Calculated properties

- tetragonal Zr2TaPd in P4/mmm, No. 123: DFT-r2SCAN L* 84, CIE a* -5, CIELAB yellow-blue coordinate b* 11, chroma C* 12
- triclinic C13H14ClNO7S in P-1, No. 2: r²SCAN+rVV10 electric field gradient Vzz at N 6.02 ×10²¹ V/m², N quadrupolar asymmetry parameter ηQ 0.86, magnitude of e²qQ/h at the N site 2.97 MHz, highest N NQR frequency 2.87 MHz, electric field gradient Vzz at S 4.63 ×10²¹ V/m², S quadrupolar asymmetry parameter ηQ 0.23
- Ca4IrIn in C2/c: DFT-r2SCAN electric field gradient Vzz at In -7.85 ×10²¹ V/m², In quadrupolar asymmetry parameter ηQ 0.65, magnitude of e²qQ/h at the In site 147 MHz, highest In NQR frequency 23.6 MHz
- orthorhombic CrTiO3(OH) in Pmc2_1, No. 26: r²SCAN+U largest local spin moment inside an integration sphere 2.39 μ_B, energy of the lowest competing magnetic order relative to the lowest altermagnetic order -5.6 meV per magnetic atom